We ran HSE06 on AlGa$_{2}$B$_{2}$P$_{5}$ in Cm and found that its calculated energy gap is 1.15 eV. We ran GAM on NbCd$_{2}$YO$_{6}$ in R3 and found that its relative permittivity ε$_{r}$ (electronic contribution, averaged over directions) is 4.998, its direction-averaged n(0) is 2.236 and its n$_{e}$ − n$_{o}$ is -0.080. We ran PBEsol on ordered Sn$_{0.7}$Si$_{0.3}$ in R3m and found that its ΔH$_{f}$ is 0.11 eV per atom. When LuBrI2 in P21/m (-0.75% biaxial strain in the (010) plane) is calculated with r2SCAN0, the calculated minimum vertical band gap is 4.499 eV. When NbPt in P4/mmm (on the lattice of NbRh) is calculated with PET-OMat-S (machine-learned potential), the min. optical phonon freq. at Γ (imag. as negative) is 155.8 1/cm. When BiAsSe$_{2}$Te in P2$_{1}$/m (under an applied pressure of 3 GPa) is calculated with optB88-vdW, the min. optical phonon freq. at Γ (imag. as negative) is 36.51 1/cm. We ran PBEsol on MgSr$_{4}$Te$_{5}$ in I4/mmm and found that its mean atomic volume is 34.3 Å³/atom. When Sc$_{2}$RbCl$_{7}$ in Cmmm (-1.5% isotropic strain within the (001) plane) is calculated with vdW-DF3-opt2, the calculated minimum vertical band gap is 2.450 eV. We ran HSE06 on In$_{2}$STe$_{2}$ in Imm2 and found that its mean atomic volume is 34.3 Å³/atom. We ran r2SCAN+D3(BJ) on ordered Zr$_{0.5}$Ti$_{0.5}$Te$_{2}$ in C2/m and found that its shortest Ti–neighbor distance in the first coordination shell is 2.792 Å and its distance from titanium to the furthest atom in its first coordination sphere is 2.795 Å. We ran HSE06 on Pd$_{2}$LaSbAs in Cmcm and found that its ΔH$_{f}$ is -1.09 eV per atom. When InGa2Al2Sb5 in Imm2 is calculated with r2SCAN, the aggregate compressional wave velocity V$_{P}$ is 4.296 km s⁻¹, the transverse elastic wave velocity in the polycrystal is 2.471 km s⁻¹ and the elastic Debye temperature θ$_{D}$ is 262.1 K. We ran LDA on ScGeSbSe$_{4}$ in R3m and found that its mean atomic volume is 23.3 Å³/atom. When H3OBr in R3m is calculated with rVV10 (remark: doubtful: it relaxed to a cell whose proportions differ from the given one's by over 8%), the ΔH$_{f}$ is -0.86 eV per atom. When ZrNb3Pd4Ga4 in Cm is calculated with PET-OMat-S (machine-learned potential), the ΔH$_{f}$ is -0.48 eV per atom. We ran r2SCAN on ScAgS2 in P-421m and found that its mean atomic volume is 19.4 Å³/atom. We ran PBEsol on Ta$_{2}$O$_{5}$ (tantalum pentoxide) in Cmmm (+1% isotropic strain within the (001) plane) and found that its energy difference ΔE with respect to the unstrained lattice is 4.632 meV/atom and its average in-plane stress (tensile positive) is 5.626 GPa. When Mo$_{5}$NbW$_{2}$ in C2/m is calculated with r2SCAN+SOC, the DOS near E$_{F}$ (about ±0.2 eV) is 0.494 states/eV per atom. We ran PBEsol on Ga$_{4}$GeSb$_{2}$Te in I-42m and found that its bulk elastic modulus is 51 GPa. We ran r2SCAN+D4 on cubic zinc peroxide (under biaxial strain of +1% in the (110) plane, other dimensions fixed) and found that its min. optical phonon freq. at Γ (imag. as negative) is 130.6 1/cm, its relative permittivity ε$_{r}$ (electronic contribution, averaged over directions) is 3.797 and its direction-averaged n(0) is 1.949. When CuIr$_{2}$Ba in R3m (-2.4% isotropic strain within the (0001) plane) is calculated with r2SCAN-L, the DOS near E$_{F}$ (about ±0.2 eV) is 1.017 states/eV per atom, the mean Fermi velocity ⟨v$_{F}$⟩ is 2.596 10⁵ m/s, the energy difference ΔE with respect to the unstrained lattice is 30.49 meV/atom and the average in-plane stress (tensile positive) is -8.883 GPa. When ZrMg$_{6}$S$_{8}$ in Fm-3m is calculated with PBEsol, the ΔH$_{f}$ is -1.49 eV per atom. When ZnCdMg$_{2}$O$_{4}$ in R3m is calculated with r2SCAN, the CBM effective mass is 0.30 mₑ. We ran PBEsol on Li$_{2}$CsAs in Pmmn (remark: without LO-TO splitting) and found that its ω$_{max}$(Γ) is 445 1/cm. When Al$_{4}$CdAs$_{4}$Se in R3m is calculated with HSE06, the CBM effective mass is 0.33 mₑ. We ran r2SCAN on Pt$_{3}$Mo in Pmmn and found that its min. optical phonon freq. at Γ (imag. as negative) is 86.20 1/cm. When Al$_{3}$Cu$_{2}$La in P6/mmm is calculated with PBEsol, the ΔH$_{f}$ is -0.45 eV per atom. When CoPdNi4 in Cmmm (+2.25% biaxial strain in the (001) plane, other dimensions held) is calculated with r2SCAN+rVV10, the DOS near E$_{F}$ (about ±0.2 eV) is 1.089 states/eV per atom, the spin polarisation in the vicinity of the Fermi level is -70.97 % and the maximum local spin moment is 2.142 Bohr magnetons. When MgBePb2P2As2 in P1 is calculated with HSE06, the mean atomic volume is 24.5 Å³/atom. When AlMo$_{2}$W in P4$_{2}$/mmc is calculated with PBEsol, the resistivity ρ at 300 K is 20.0 micro-ohm cm. When Bi$_{4}$Ir$_{4}$TeSe$_{3}$ in R3 is calculated with r2SCAN, the min. optical phonon freq. at Γ (imag. as negative) is 80.33 1/cm. When ZnMg$_{5}$Te$_{3}$Se$_{3}$ in R3 is calculated with r2SCAN, the density is 3.831 g/cm3, the mean nearest-neighbor separation is 2.579 Å, the length of lattice vector a is 7.556 Å, the lattice constant c is 21.21 Å and the average nearest-neighbor distance around Te (CN = 4) is 2.737 Å.